Computed values

defect chalcopyrite HgAl₂S₄
functional: r2SCAN meta-GGA
increase in Raman shift of the highest-energy Raman-allowed mode under a linear compression of 1%: 13.7 cm⁻¹

La₃Al₂ (#44), spin-orbit: if heavy
functional: r²SCAN with the coupling to phonons
Sommerfeld constant from r2SCAN with any spin-orbit coupling correction included: 10.33 mJ/(mol K²)